DFT results

formula; theory; remark; log₁₀ of the desorption rate coefficient in s⁻¹ at 200 °C; log₁₀ of the desorption rate coefficient in s⁻¹ at 300 °C; log₁₀ of the desorption rate coefficient in s⁻¹ at 400 °C
Al(CH3CH(CH2)CH3)2(CH3) adsorbed on Al-terminated D023-ZrAl3(110); detailed balance with unit sticking on optB88-vdW//rev-vdW-DF2; "the same calculation in rev-vdW-DF2 missed its lab check on binding energies; some starts fell apart, so it may be short-lived"; 4.9; 7.4; 9.2
Al(CH3CH(CH2)CH3)2(CH2CHCH2) on Al-terminated Ni2Al3(10-11); detailed balance with unit sticking on optB88-vdW//rev-vdW-DF2; "the same calculation in rev-vdW-DF2 missed its lab check on binding energies; some starts fell apart, so it may be short-lived"; -7.4; -2.7; 0.6
AlH(CH3)2 on Al/Ru-terminated RuAl(110); detailed balance with unit sticking on RPBE//rev-vdW-DF2; "the same calculation in rev-vdW-DF2 missed its lab check on binding energies; some starts fell apart, so it may be short-lived"; -2.6; 0.9; 3.3
Si2Cl6 adsorbed on Mo/Si-terminated tetragonal MoSi2(110); detailed balance with unit sticking on r2SCAN+rVV10//rev-vdW-DF2; the same calculation in rev-vdW-DF2 missed its lab check on binding energies; -2.7; 0.7; 3.1